Calculated properties

Task: estimate the vdW-DF2 result for BaSrLi₂S₂F₂ in P4mm, #99.
Answer: computed band gap 3.54 eV

Q: What does HSE06+BSE give for K₂HfHF₅ in Amm2, #38 (at 8 GPa)?
A: The binding energy of the lowest direct exciton is 1.916 eV, the energy of the lowest bright exciton is 5.183 eV, the onset of strong absorption (10 per μm) is 5.000 eV, the reflectance at 589 nm is 7.000 % and the refractive index at 589 nm is 1.720.

Q: What does MACE-MPA-0 (machine-learned potential) give for InGa₆As₃Sb₄ in R3m, #160?
A: The formation energy is -0.18 eV per atom.

Task: estimate the TASK result for Rb₂LiNiF₆ (rubidium lithium nickel fluoride) in Fm3̄m, #225.
Answer: density of states within about 0.2 eV of the Fermi level 0.468 states/eV per atom, spin polarisation near the Fermi level 100 % and largest spin moment on one atom 0.959 μB

Task: estimate the MS2 result for Ba2TlPCl2 in P-6m2 (+1.5% biaxial strain in the (0001) plane).
Answer: computed band gap 0.65 eV

Q: What does SCAN give for a free-standing 2D crystal of Sn₂SSe?
A: The hole mass (harmonic mean over directions) is 0.151 m_e.

Task: estimate the hybrid DFT (HSE06) result for nickel(II) orthosilicate spinel.
Answer: computed band gap 4.62 eV

Task: estimate the r2SCANh result for Au₂MgSiS₃Se in Cm, #8.
Answer: computed smallest direct gap 2.408 eV and median energy of the optical transitions 6.060 eV